| Crystal | Space group | Case | Method | Remark | Result |
|---|---|---|---|---|---|
| silicon | - | H-vacancy pair (H_i–V_Si), charge 0, Cs symmetry, local vibrational mode: the highest of 3, mainly a stretch of Si-H | PBEsol at r2SCAN's lattice | - | harmonic wavenumber (64-site cell, one k-point) 1970 cm-1 |
| IGZO | P2/m, No. 10 | H-vacancy pair (H_i–V_Ga), ordered cation arrangement, net magnetization 0 μB (q = 0), 1 μB (q = -1), local-minimum rather than ground-state structure for q = 0 | DD-r2SCAN | one charge is never the lowest (negative U); a lower electronic state was found; such values missed their lab check | vertical emission energy if radiative (electron capture at charge 0) 3.15 eV; vertical photoionization energy (hole release from charge 0) 0.93 eV |
| Rh2 Sb1 | Pnma, No. 62 | DFT-r2SCAN optimised structure, b0 < a0 < c0 | r2SCAN | - | ballistic conductance per area (across the (111) plane) 0.349 ×10¹⁵ S/m² |
| first transition state in the aqueous cleavage of the Ge-O bond of Ge(OH)3-OSi(OH)3 (a cluster model of SiGe's oxide) by water | - | 3 further explicit waters, in pure water, associative path; at this point: Ge-O forms | ωB97M-V/SMD//B3LYP-D4 | - | Ge-O Wiberg bond order (bond to the leaving group) 0.72; intrinsic atomic orbital charge on the central Ge 1.77 e; intrinsic atomic orbital charge on the leaving O -0.98 e; Ge-O Wiberg bond order (forming bond) 0.16 |
| bond scission of adsorbed N(CH3)2 that gives CH3NCH2* and H* on molybdenum (321) | - | - | rev-vdW-DF2 | this method missed its lab check | activation barrier from the adsorbed reactant 0.49 eV |
| CrB-type calcium monosilicide | - | - | PBEsol + Boltzmann transport | the same calculation in r2SCAN missed its lab check | electron mean free path at 295 K, as ρλ over the phonon-limited resistivity (along a) 6.92 nm; electron mean free path at 295 K, as ρλ over the phonon-limited resistivity (along b) 7.46 nm; electron mean free path at 295 K, as ρλ over the phonon-limited resistivity (along c) 8.47 nm; current-weighted electron mean free path at 295 K (along a) 7.88 nm; current-weighted electron mean free path at 295 K (along b) 9.19 nm; current-weighted electron mean free path at 295 K (along c) 9.72 nm |
| [Y(SO4)(H2O)7]+ in aqueous media | - | square antiprismatic, singlet, ligand bound by 1 sulfuryl O; ligand, in any protonation state: sulfate | ωB97M-V/SMD//B3LYP-D4 with no outer waters | - | HOMO energy -9.959 eV; LUMO energy (may be a diffuse state) 0.363 eV; continuum solvation energy -660.2 kJ/mol; dipole moment (about the center of mass) 36.44 D |
| SO2 adsorbed on hydroxylated m-HfO2(-111), 2.3 terminal + 2.3 bridging OH nm⁻² | - | 0.76 intact molecules per nm² | r2SCAN+rVV10 | - | deformation energy of the surface 1.18 eV; deformation energy of the adsorbate 0.34 eV; interaction energy of the deformed adsorbate and surface -3.24 eV; nonlocal dispersion term of the adsorption energy -0.31 eV; zero-point energy change on adsorption 0.08 eV; highest harmonic wavenumber of the adsorbate 1035 cm-1 |